Simulation summary

TbPd2Ge2 (I4/mmm) / r²SCAN / mean Bader charge on terbium atoms 1.68 e / mean Bader charge on palladium atoms -0.61 e / mean Bader charge on germanium atoms -0.23 e
Y2NiAs2 (P63/mmc) / r²SCAN / mean Bader charge on yttrium atoms 1.78 e / mean Bader charge on nickel atoms -0.47 e / mean Bader charge on arsenic atoms -1.55 e
VCrMg30O32 (P4/mmm) / r2SCAN+U / mean Bader charge on magnesium atoms 1.74 e / mean Bader charge on chromium atoms 1.42 e / mean Bader charge on vanadium atoms 1.44 e / mean Bader charge on oxygen atoms -1.72 e
CuLaP (P-6m2) / r²SCAN / mean Bader charge on lanthanum atoms 1.49 e / mean Bader charge on copper atoms -0.24 e / mean Bader charge on phosphorus atoms -1.25 e
PuCrSr2O6 (P-1) / r2SCAN+U / mean Bader charge on strontium atoms 1.62 e / mean Bader charge on chromium atoms 1.90 e / mean Bader charge on plutonium atoms 2.50 e / mean Bader charge on oxygen atoms -1.27 e
InCs3Cl4 (Cmcm) / r2SCAN+rVV10 / mean Bader charge on cesium atoms 0.85 e / mean Bader charge on indium atoms 0.71 e / mean Bader charge on chlorine atoms -0.81 e
SnPdCoTi (F-43m) / r²SCAN / mean Bader charge on titanium atoms 1.39 e / mean Bader charge on cobalt atoms -0.45 e / mean Bader charge on palladium atoms -1.06 e / mean Bader charge on tin atoms 0.12 e
SbS2H (Pnma) / r2SCAN+rVV10 / mean Bader charge on antimony atoms 1.30 e / mean Bader charge on hydrogen atoms 0.01 e / mean Bader charge on sulfur atoms -0.66 e
Ir6Nb7 (R-3m) / r²SCAN / mean Bader charge on niobium atoms 1.03 e / mean Bader charge on iridium atoms -1.20 e
Pd7GeSb2 (I4/mmm) / r²SCAN / mean Bader charge on palladium atoms -0.23 e / mean Bader charge on germanium atoms 0.45 e / mean Bader charge on antimony atoms 0.57 e
Y4NiAu3 (Pmm2) / r²SCAN / mean Bader charge on yttrium atoms 1.67 e / mean Bader charge on nickel atoms -1.43 e / mean Bader charge on gold atoms -1.76 e
SnGa4Rh5 (P4/mmm) / r²SCAN / mean Bader charge on rhodium atoms -0.65 e / mean Bader charge on gallium atoms 0.66 e / mean Bader charge on tin atoms 0.62 e